Simulation summary

At the PBE+D3(BJ) level, trigonal VBr2 in P-3m1 (remark: not the ground state) shows a crystal density of 4.693 g/cm³, a mean nearest-neighbour distance of 2.620 Å, a lattice parameter a of 3.782 Å, a c-axis lattice parameter of 6.020 Å and a ⟨d_NN⟩ (Br site, 3-fold coordination) of 2.620 Å. In the lab, it shows a density of 4.58 g/cm³ (hexagonal) and a = 3.768, c = 6.18 Å (CdI2 type). According to r2SCAN meta-GGA, HfRh3 in Pm-3m (-3.6% biaxial strain in the (001) plane) has a crystal density of 13.97 g/cm³, a mean nearest-neighbour distance of 2.669 Å, a distance from hafnium to the closest atom in its first coordination shell of 2.669 Å, a largest Hf–ligand distance in the first coordination shell of 2.774 Å and an out-of-plane strain normal to (001) of 3.828 %. At the r2SCAN meta-GGA level, cubic KHgI3 in Pm-3m shows a crystal density of 4.814 g/cm³, a mean nearest-neighbour distance of 3.238 Å, a lattice parameter a of 5.981 Å and a ⟨d_NN⟩ (Hg site, 6-fold coordination) of 2.991 Å. At the rev-vdW-DF2 level, tetragonal Cd2ZnO3 in P4mm shows a crystal density of 7.243 g/cm³, a mean nearest-neighbour distance of 2.153 Å, a lattice parameter a of 4.061 Å, a c-axis lattice parameter of 9.403 Å and a ⟨d_NN⟩ (Cd site, 4-fold coordination) of 2.327 Å. At the DFT (PBEsol) level, KHSO4 in P21/c shows a crystal density of 2.271 g/cm³, a mean nearest-neighbour distance of 1.515 Å, a lattice parameter a of 7.493 Å, a b lattice parameter of 6.179 Å, a c-axis lattice parameter of 10.45 Å and a β (conventional cell) of 124.6 °. In the lab, KHSO4 (Pbca) shows a density of 2.35 g/cm³ (293 K). At the PBE+D3(BJ) level, orthorhombic InB3N3P in Pmm2 shows a crystal density of 3.732 g/cm³, a mean nearest-neighbour distance of 1.580 Å, a lattice parameter a of 2.849 Å, a b lattice parameter of 6.469 Å, a c-axis lattice parameter of 5.317 Å and a ⟨d_NN⟩ (In site, 3-fold coordination) of 1.965 Å. At the DFT (PBEsol) level, rhombohedral MgZn5Te6 in R3 shows a crystal density of 5.356 g/cm³, a mean nearest-neighbour distance of 2.641 Å, a lattice parameter a of 7.498 Å, a c-axis lattice parameter of 21.34 Å and a ⟨d_NN⟩ (Te site, 4-fold coordination) of 2.658 Å. At the DFT (PBE) level, cubic HfRu5 in F-43m shows a crystal density of 12.21 g/cm³, a mean nearest-neighbour distance of 2.682 Å, a lattice parameter a of 7.191 Å and a mean first-shell distance ⟨R⟩ for the Ru site of 2.731 Å.